Calculations on Hg5SSe4 (I-4) with PET-OMat-S (machine-learned potential) yield a bulk modulus of 42 GPa.

With sX-LDA, we obtain for Be5Se2Te3 (I-4m2) (at 3 GPa) a calculated smallest direct gap of 2.167 eV.